{"compound": "tetragonal Pt₇InSi₂", "space_group": "I4/mmm, #139", "method": "DFT-r2SCAN", "3p orbital population per Si atom (occupied states)": 2.8, "mean energy of the filled silicon 3p states measured from the Fermi level [eV]": -5.47}
{"compound": "monoclinic CuZrF₆", "space_group": "C2/m, #12", "method": "DFT-r2SCAN", "calculated density [g/cm3]": 3.52}